compound  symmetry  case  functional  remark  result
adsorbate-free Ru(0001)  -  band of the symmetric Ru-Mo stretch of Mo bonded to three Cl and four Ru (mixed with the motion of the slab's own bonds; Mo-Cl stretch of Cl bonded to Mo and Ru; one mode per cell) at the reacting site after the step MoCl4* → MoCl3* + Cl* (earlier: MoCl5 dissociates at its bond to Cl), 1.0 nm² supercell  rev-vdW-DF2  the product may have lower forms  average length of the stretching bonds 2.245 Å
Ni→Al substitution (Ni in place of Al) at the Σ3 (112)[1-10] symmetric tilt GB in CsCl-structure IrAl  -  areal solute density 1/0.88 nm⁻²  DFT-r2SCAN  not checked against measurements  change in ideal work of separation per segregant atom, Rice-Wang thermodynamic model, segregant at its most favourable site on either fracture surface (negative if embrittling) 1.00 eV; W_sep(segregated) − W_sep(clean), solute at the lowest-energy site on either fracture surface 0.18 J/m^2; energy to transfer the solute from a substitutional site in bulk IrAl to its most stable site on either fracture surface 0.64 eV
monoclinic HfO2  -  hafnium-site strontium, charge -1, spin 1/2, about C1 symmetry, nucleus: Hf with 7 O at 2.02 to 2.43 Å, 2.02 Å from the atom with the most spin  DFT-HSE06  this charge is never the stable one; the isotropic part lacks core polarization  principal component of A(¹⁷⁷Hf) with the smallest absolute value -23.1 MHz; principal component of A(¹⁷⁷Hf) with the second-largest magnitude -24.0 MHz; ¹⁷⁷Hf principal hyperfine coupling constant (largest in magnitude) -26.2 MHz
P-4m2 GaAlAs2 doped with 1.4×10²¹ cm⁻³ Mg (12.5% of the Al sites)  -  chemically ordered alloy, periodic neutral impurities, r2SCAN lattice of the undoped host, spin-orbit coupling neglected  DFT-r2SCAN  not checked against measurements  depth of the Fermi level below the VBM 0.247 eV; depth of the Fermi level below the CBM 1.658 eV
alpha-quartz GeO2  P3121, #152  germanium-site magnesium, spin magnetic moments of 1 and 0 μB in charge states +1 and 0, respectively  DD-r2SCAN  it has rearranged away from the named sites; the same atoms are lower as another defect; such barriers missed their lab check, and real ones can be far lower  classical electron-capture energy barrier from the crossing of the configuration-coordinate curves, initial charge +1 1.92 eV; Marcus-theory energy barrier to electron capture, initial charge +1 1.89 eV; Marcus barrier for hole capture in charge state 0 0.34 eV
a-GaZnO (Ga:Zn = 1:2)  -  O atom (bonded to 1 Ga and 2 Zn; 2.94 Å from the defect) at an O vacancy holding one H (charge +1; as H on metal; the missing O was bonded to 1 Ga and 3 Zn; nearest metals Ga at 1.7 Å, Zn at 2.2 Å, Zn at 2.3 Å, Zn at 2.6 Å and Zn at 3.4 Å)  HSE06 on r2SCAN geometries  such values missed their lab check; a learned potential made the glass  oxygen-17 quadrupolar coupling C_Q 4.76 MHz
a rearranged form of fluorinated hexagonal La2O3(0001), with F, after adsorbing 5.0 HF per nm²  -  1.20 nm² cell  r2SCAN+rVV10  a rebuilt layer, which a real surface needn't reach  total number of ruptured back bonds in the cell 12
rutile GeO2 (P42/mnm) with Mo/(Mo+Ge) = 2.08% (7.5×10²⁰ cm⁻³)  -  periodically doped with neutral impurities, r2SCAN cell parameters from before doping, excluding SOC  LAK on r2SCAN geometries  not checked against measurements  calculated second-lowest majority-spin in-gap impurity band, mean energy above the VBM 1.92 eV; calculated lower edge of the second-lowest majority-spin in-gap impurity band relative to the valence band maximum 1.92 eV; calculated upper band edge of the second-lowest majority-spin defect band in the gap, relative to the valence band top 1.93 eV; electron occupancy of the next-to-lowest majority-spin impurity band in the gap 100 %; Mo weight of the second-lowest majority-spin in-gap impurity band 70 %; weight of the second-lowest majority-spin in-gap impurity band on the atoms neighboring Mo 21 %
alpha-Ga2O3  R-3c, #167  nickel interstitial defect, charge state +2, 2 unpaired electrons, free-carrier scattering neglected, defect concentration 1 × 10²⁰ cm⁻³, directionally averaged  PBEsol (partly with r2SCAN force constants) + T-matrix and Boltzmann transport  the same calculation in r2SCAN missed its lab check on dopants that give free carriers; the defect's scattering is probably a little low; leaves out scattering by the defect's spin or reorientation  suppression of the phonon thermal conductivity at 300 K 19 %; increase in inverse thermal conductivity at 300 K 15 m K/kW
SiO2 on the {0001} faces of 4H-SiC  -  C atom (bonded to 3 Si at 1.79 to 1.80 Å; 2.4 Å from the defect's centre; 1.0 Å into the 4H-SiC from the interface at the Si face (0001) of 4H-SiC) at a Si vacancy with added 2 H (charge -1; spin moment 1 μB; 3.4 Å into the 4H-SiC from the interface at the Si face (0001) of 4H-SiC) in a stack  r2SCAN ΔSCF on HSE06 geometries  atoms' shifts narrowly missed their lab check; one small model of the interface; the mean of any spin-split line  defect-induced shift in the C 1s binding energy of the same atom -2.15 eV
bare W(110)  -  C atom (bonded to 3 H and Si; one of 3 alike) of intact adsorbed trimethyl(pyrrolidino)silane, coverage 0.88 per nm²  r2SCAN ΔSCF on r2SCAN+rVV10 geometries  not checked against measurements  core-level C 1s binding-energy shift (relative to C bonded to 3 H and Si in gaseous SiMe3(NC4H8), after adding the adsorbate-free surface's work function) -0.42 eV; initial-state part of the C 1s shift (relative to C bonded to 3 H and Si in gaseous SiMe3(NC4H8), after adding the adsorbate-free surface's work function) 1.77 eV; final-state (screening) part of the C 1s shift (relative to C bonded to 3 H and Si in gaseous SiMe3(NC4H8), after adding the adsorbate-free surface's work function) -2.19 eV
Ga–As bond cleavage in Ga(OH)2(H2O)-AsH2 (GaAs cluster model) by acetic acid in aqueous solution  -  3 additional explicit waters, etchant concentration 1 mol/L, via initial coordination of the entering group to the metal  PBE0-D3(BJ)/SMD//B3LYP-D4  this method missed its lab check; the change with temperature is unreliable; the metal has fewer neighbors than in many solids, so may react far more easily than its film; the metal may hold too few waters; ωB97M-V's barriers on metals are below measured ones  log10 of the per-bond transition state theory rate in s⁻¹ at 80 °C in 1 M etchant 3.2